Simulation summary

1. monoclinic ordered Hg₀.₂₅Zn₀.₇₅S₀.₂₅Se₀.₇₅ (010) surface (space group Cm, No. 8), 4.0 Å thick: HSE06 hybrid DFT surface energy γ 0.2 J m-2
2. tetragonal Sc₅ZrRh₄ (110) surface (space group P4/mmm, No. 123), 9.0 Å thick: DFT-LDA (remark: doubtful: it includes the strain energy of another functional's geometry) surface energy γ 1.9 J m-2